HfO8Zr3 (#89) by PBEsol (remark: doubtful: the cell and its end members may not have kept one structure) => energy of mixing from ZrO2 and HfO2 in the P4/nbm structure 1.074 meV/atom